Calculated properties

amorphous InGaZnO4, O atom (bonded to 1 In and 3 Zn; 3.05 Å from the defect) at interstitial H (charge -1; as H on metal; nearest metals Zn at 1.7 Å, Zn at 1.7 Å, Ga at 2.2 Å, In at 2.8 Å and In at 3.0 Å) by LAK on r²SCAN geometries (remark: such values missed their lab check; a learned potential made the glass; usually not the lowest form at this charge) → C_Q (e²qQ/h) of ¹⁷O -1.92 MHz